Ni5Te4O12Br2 in #15 was studied in r²SCAN+U+rVV10, where its shear modulus equals 26 GPa and its modulus of elasticity equals 67 GPa.
Ni2CoSc6 in #140 was studied in DFT (r2SCAN), where its shear modulus equals 20 GPa and its modulus of elasticity equals 57 GPa.
ZnNiDy in #189 was studied in DFT (r2SCAN), where its shear modulus equals 34 GPa and its modulus of elasticity equals 91 GPa.
Within DFT (r2SCAN), Sn5InNiY2 in #38 is found to have a shear modulus of 38 GPa and a modulus of elasticity of 97 GPa.
GaCdAgTe3 in #21 was studied in r²SCAN+rVV10, where its shear modulus equals 15 GPa and its modulus of elasticity equals 42 GPa.
Be4Nb in #139 was studied in DFT (r2SCAN), where its shear modulus equals 130 GPa and its modulus of elasticity equals 304 GPa.
Ti5Sb3 in #62 was studied in DFT (PBEsol), where its shear modulus equals 50 GPa and its modulus of elasticity equals 132 GPa.
Rb2SnO6H6 in #148 was studied in r²SCAN+rVV10, where its shear modulus equals 15 GPa and its modulus of elasticity equals 41 GPa.
Within DFT (r2SCAN), ThHf3N5 in Cmcm is found to have a shear modulus of 144 GPa and a modulus of elasticity of 360 GPa.
Within DFT (r2SCAN), Cd4MgO5 in #156 is found to have a shear modulus of 19 GPa and a modulus of elasticity of 55 GPa.
Nb6PdPt in Pm-3 was studied in DFT (r2SCAN), where its shear modulus equals 85 GPa and its modulus of elasticity equals 223 GPa.
Lu5NiPb3 in P63/mcm was studied in r²SCAN+rVV10, where its shear modulus equals 41 GPa and its modulus of elasticity equals 104 GPa.
CuGe2As3 in #9 was studied in r²SCAN+rVV10, where its shear modulus equals 43 GPa and its modulus of elasticity equals 108 GPa.
Within r²SCAN+rVV10, BaAg3Te3 in Immm is found to have a shear modulus of 10 GPa and a modulus of elasticity of 27 GPa.
Sb8Te9 in #166 was studied in r²SCAN+rVV10, where its shear modulus equals 21 GPa and its modulus of elasticity equals 52 GPa.
SbSe2 in #166 was studied in r²SCAN+D4, where its shear modulus equals 17 GPa and its modulus of elasticity equals 44 GPa.